Within DFT-r2SCAN, FeRuBi2O6 (space group R3) (uniaxially strained by +1.6% along [0001], zero transverse strain) is found to have a density of states N(E) averaged over approximately EF ± 0.2 eV of 0.362 states/eV per atom, a spin polarization near EF of -99.99 %, a largest on-site spin moment of 3.933 μB, an E_strained − E_unstrained of 0.914 meV/atom and a uniaxial stress (tension positive) of 1.921 GPa.
GaB6As5Sb2 (space group R3m) was studied in PET-MAD-S 1.6 (machine-learned potential), where its E_form equals 0.1 eV atom⁻¹.